DFT results

According to transition-state theory on rev-vdW-DF2//r²SCAN+rVV10 (no better than guessing on published processes), the initial uptake of isopropoxodimethylaluminium after the inhibitor acetic acid (100 Pa; a full layer wherever it stays) on pair of bare Cu(111) and, as its reference, amorphous Al2O3 with 7.2 OH/nm² (precursor supplied at 10 Pa) (remark: this method missed its lab check on sticking probabilities; first steps on ideal surfaces, not a film's selectivity; one patch of a glass that a learned potential made; the limits are for a further step that takes 1 s or no time; the slab has a lower form; this approach missed its lab check on selectivity; uptake on Al2O3 may be too low; uptake on Cu(111) is rough) has a lower bound on log10(r_uptake on Cu(111) / r_uptake on Al2O3) at 150 °C of 15.4, a lower bound on log10(r_uptake on Cu(111) / r_uptake on Al2O3) at 250 °C of 13.2, a lower bound on log10(r_uptake on Cu(111) / r_uptake on Al2O3) at 350 °C of 17.8, an upper limit of log10 of the uptake rate on Cu(111) over that on Al2O3 at 150 °C of 17.8, an upper limit of log10 of the uptake rate on Cu(111) over that on Al2O3 at 250 °C of 15.1 and an upper limit of log10 of the uptake rate on Cu(111) over that on Al2O3 at 350 °C of 20.9.